DFT results

The mean line of the regular Si atoms inside the 4H-SiC in a stack of SiO2/4H-SiC (polar faces) was studied in HSE06 ΔSCF (remark: one small model of the interface), where its binding energy of the silicon 2p core level from the top of the 4H-SiC valence band, calibrated using one experimental line equals 99.22 eV.

A Si atom (bonded to 3 O at 1.66 to 1.72 Å and 1 Mo at 2.63 Å; 2.3 Å into the amorphous SiO2 from the electrode's outer plane) in a stack of amorphous SiO2 film with Mo(110) top and bottom electrodes and 1.8 × 10¹⁴ cm⁻² of extra oxygen was studied in PBEsol ΔSCF on r2SCAN geometries (remark: atoms' shifts narrowly missed their lab check; one small model of the interface; the stack has a lower, rebuilt form; the oxide's binding energies are probably too high), where its EB(Si 2p) relative to EF, calibrated to one measured peak equals 101.96 eV.

A Si atom (bonded to 4 O at 1.60 to 1.63 Å; 4.6 Å into the amorphous SiO2 from the electrode's outer plane) in a stack of amorphous SiO2 between TiN(001) electrodes with 1.7 more O per nm² was studied in LAK ΔSCF on r2SCAN geometries (remark: atoms' shifts narrowly missed their lab check; one small model of the interface; the oxide's binding energies are probably too high), where its EB(Si 2p) relative to EF, calibrated to one measured peak equals 104.12 eV.

The mean line of the regular Si atoms inside the amorphous SiO2 on the channel's lower face in a stack of HfO2/nitrided SiO2/Si(001) was studied in r2SCAN ΔSCF on HSE06 geometries (remark: one small model of the interface; includes this model's interface dipole), where its Si 2p BE (vs. Si VBM, calibrated to one measured line) equals 103.12 eV.

Within PBEsol ΔSCF on HSE06 geometries, the mean line of the regular Si atoms inside the amorphous SiO2 in a stack of amorphous HfO2 on amorphous SiO2 (remark: one small model of the interface) is found to have a Si 2p core level to amorphous HfO2 VBM energy separation (calibrated to one measured peak) of 100.97 eV.